1. gas-phase electron-impact dissociative ionization MgH2 + e⁻ → H⁺ + MgH + 2e⁻: ωB97M-V//ωB97X-D3(BJ) (remark: not checked against measurements) thermochemical reaction threshold ΔE(0 K) 16.52 eV
2. gas-phase dissociative ionization e⁻ + Co(tmeda) → Co⁺ + tmeda + 2 e⁻, tmeda: tetramethylethylenediamine: B2GP-PLYP-D3(BJ)//ωB97X-D3(BJ) (remark: not checked against measurements; a ground state's spin is unsure; an electronic state is unsure) thermochemical reaction threshold ΔE(0 K) 8.06 eV
3. B(NH2)⁺ formation from gas-phase BF(NH2) (e⁻ + BF(NH2) → B(NH2)⁺ + F + 2e⁻): ωB97M-V//ωB97X-D3(BJ) (remark: not checked against measurements) thermochemical reaction threshold ΔE(0 K) 14.49 eV
4. the gas-phase dissociative electron attachment e⁻ + GeH2(NH2)2 → GeH(NH2)2 + H⁻: r2SCAN-D4//ωB97X-D3(BJ) (remark: not checked against measurements) thermochemical reaction threshold ΔE(0 K) 2.58 eV
5. the gas-phase dissociative ionization e⁻ + Hf(OiPr)4 → Hf(OiPr)3⁺ + OiPr + 2 e⁻: B2GP-PLYP-D3(BJ)//ωB97X-D3(BJ) (remark: not checked against measurements) thermochemical reaction threshold ΔE(0 K) 10.92 eV
6. gas-phase ion-pair formation e⁻ + GaMe(vinyl) → Ga(vinyl)⁺ + CH3⁻ + e⁻: B2GP-PLYP-D3(BJ)//ωB97X-D3(BJ) (remark: not checked against measurements) thermochemical reaction threshold ΔE(0 K) 9.26 eV
7. CF3⁻ + PH fragmentation channel in DEA to gaseous PH(CF3): CCSD(T)//ωB97X-D3(BJ) (remark: not checked against measurements) thermochemical reaction threshold ΔE(0 K) 1.05 eV
8. SbH⁻ formation by electron attachment to gas-phase SbH2 with loss of a neutral hydrogen atom: PBE0-D3(BJ)//ωB97X-D3(BJ) (remark: not checked against measurements) thermochemical reaction threshold ΔE(0 K) 1.32 eV
9. gas-phase dissociative electron attachment e⁻ + APTES → Si(OEt)3⁻ + NH2CH2CH2CH2, parent molecule: (3-aminopropyl)triethoxysilane: ωB97M-V//ωB97X-D3(BJ) (remark: not checked against measurements) thermochemical reaction threshold ΔE(0 K) 2.56 eV
10. the gas-phase ion-pair formation e⁻ + YCl2(OMe) → YCl2⁺ + OCH3⁻ + e⁻: B2GP-PLYP-D3(BJ)//ωB97X-D3(BJ) (remark: not checked against measurements) thermochemical reaction threshold ΔE(0 K) 10.17 eV
11. PdF3⁻ formation by electron attachment to gas-phase PdF4 with loss of a neutral fluorine atom: B2GP-PLYP-D3(BJ)//ωB97X-D3(BJ) (remark: not checked against measurements) thermochemical reaction threshold ΔE(0 K) -3.06 eV
12. the gas-phase dissociative ionization e⁻ + BCl(NEtMe) → BCl + NEtMe⁺ (rearranged) + 2 e⁻: PBE0-D3(BJ)//ωB97X-D3(BJ) (remark: not checked against measurements) thermochemical reaction threshold ΔE(0 K) 9.14 eV
13. gas-phase dissociative electron attachment e⁻ + SiMe3(dmae) → SiMe3⁻ + dmae, dmae: 2-dimethylaminoethoxo: B2GP-PLYP-D3(BJ)//ωB97X-D3(BJ) (remark: not checked against measurements) thermochemical reaction threshold ΔE(0 K) 4.32 eV
14. dipolar dissociation (DD) channel e⁻ + SiOF → O⁻ + [SiF]⁺ + e⁻ (gas phase): ωB97M-V//ωB97X-D3(BJ) (remark: not checked against measurements) thermochemical reaction threshold ΔE(0 K) 11.29 eV
15. gas-phase dissociative electron attachment e⁻ + Si(CH2Ph)(OMe)3 → Si(CH2Ph)(OMe)2⁻ + OCH3: PBE0-D3(BJ)//ωB97X-D3(BJ) (remark: not checked against measurements) thermochemical reaction threshold ΔE(0 K) 3.60 eV
16. gas-phase ion-pair formation e⁻ + P(tBu) → P⁻ + tBu⁺ + e⁻: ωB97M-V//ωB97X-D3(BJ) (remark: not checked against measurements) thermochemical reaction threshold ΔE(0 K) 8.27 eV
17. dipolar dissociation (DD) channel e⁻ + SiF2Cl → Cl⁻ + [SiF2]⁺ + e⁻ (gas phase): ωB97M-V//ωB97X-D3(BJ) (remark: not checked against measurements) thermochemical reaction threshold ΔE(0 K) 9.67 eV
18. gas-phase dissociative electron attachment e⁻ + Ge(SiMe3)Cl3 → Ge(SiMe3)Cl2⁻ + Cl: r2SCAN-D4//ωB97X-D3(BJ) (remark: not checked against measurements) thermochemical reaction threshold ΔE(0 K) 1.38 eV
19. gas-phase dissociative ionization e⁻ + GaH2(OSiMe3) → GaH2 + OSiMe3⁺ (rearranged) + 2 e⁻: r2SCAN-D4//ωB97X-D3(BJ) (remark: not checked against measurements) thermochemical reaction threshold ΔE(0 K) 10.69 eV
20. gas-phase electron-impact dissociative ionization e + P(NCO)3 → P(NCO)2⁺ + NCO + 2e: r2SCAN-D4//ωB97X-D3(BJ) (remark: not checked against measurements) thermochemical reaction threshold ΔE(0 K) 11.35 eV
21. gas-phase dissociative electron attachment e⁻ + Al(vinyl)Cl → AlCl + C2H3⁻: PBE0-D3(BJ)//ωB97X-D3(BJ) (remark: not checked against measurements) thermochemical reaction threshold ΔE(0 K) 1.36 eV
22. dipolar dissociation (DD) channel e⁻ + PH2 → H⁻ + [PH]⁺ + e⁻ (gas phase): ωB97M-V//ωB97X-D3(BJ) (remark: not checked against measurements) thermochemical reaction threshold ΔE(0 K) 12.50 eV
23. the gas-phase dissociative ionization e⁻ + Co(CO)(NO) → Co(NO)⁺ + CO + 2 e⁻: r2SCAN-D4//ωB97X-D3(BJ) (remark: not checked against measurements) thermochemical reaction threshold ΔE(0 K) 9.71 eV
24. gas-phase electron-impact dissociative ionization PH2Cl + e⁻ → Cl⁺ + PH2 + 2e⁻: ωB97M-V//ωB97X-D3(BJ) (remark: not checked against measurements) thermochemical reaction threshold ΔE(0 K) 16.37 eV